## Zn₂CuMg [No. 139]
DFT-PBEsol results
compression modulus: 86 GPa

## SnSi5 [I-4m2], +1.5% uniaxial strain along [001]
GFN1-xTB (tight binding) results
elastic strain energy: 1.289 meV atom⁻¹
applied uniaxial stress (σ > 0 for tension): 1.201 GPa

## Ti3AlCo4 [Im-3m]
DFT-r2SCAN results
D(E) averaged from about 0.4 eV below to about 0.4 eV above EF: 0.458 states/eV per atom
near-EF spin polarization: 79.08 %
maximum zone-centre vibrational frequency of the computational cell: 337.6 cm^-1
maximum atom-resolved spin moment: 1.172 μB

## Ga3Al3B2As8 [R3m]
PET-MAD-S 1.6 (machine-learned potential) results
elastic stiffness coefficient c44: 44.86 GPa
ν_VRH: 0.235
empirically estimated Vickers hardness: 7.470 GPa
vL (polycrystal): 5.564 km/s
speed of sound (shear waves, polycrystal): 3.276 km/s
elastic Debye temperature θD: 394.9 K